AlB2-type NbB₂ (P6/mmm), (0001) in-plane biaxial strain of -1.2% by GGA-PBEsol → strain normal to the (0001) plane 1.013 %
ordered RuGe₀.₂₅Si₀.₇₅ (R3), (0001) in-plane biaxial strain of -4.5% by r²SCAN → strain normal to the (0001) plane 3.397 %
GeSi₁₃ (R3m), (0001) in-plane biaxial strain of +1% by GGA-PBE → strain normal to the (0001) plane -0.399 %
Sn4S5Se3 (R3m), +0.8% biaxial strain in the (0001) plane by LDA → strain normal to the (0001) plane -0.374 %
ordered Ta₀.₅Nb₀.₅N (P6̄), (0001) in-plane biaxial strain of -0.8% by GGA-PBEsol → strain normal to the (0001) plane 0.428 %
delafossite CuInO₂, (0001) in-plane biaxial strain of +2.25% by GGA-PBE → strain normal to the (0001) plane -1.369 %
Ti3VAl2C2 (P3m1), +1% biaxial strain in the (0001) plane by r²SCAN → strain normal to the (0001) plane -0.568 %
Ni₂Cu₅ (R3̄m), (0001) in-plane biaxial strain of -2.4% by LDA → strain normal to the (0001) plane 1.712 %